Simulation summary

* ordered CuCoCl3I0.5Br0.5 (P1): DFT-r2SCAN (remark: doubtful: it includes the strain energy of another functional's geometry) formation energy referenced to the P1 phases of CuCoCl3I and CuCoCl3Br 0.485 meV/atom